DFT results

Calculations on Ca2TiO4 (Fd-3m) with r2SCANh yield a volume of 13.3 Å³/atom. Calculations on CrBe2 (P6_3/mmc) with r²SCAN yield a bulk modulus of 123 GPa.